- CsHgInF6 (#74): DFT-HSE06 calculated bandgap energy 4.0 eV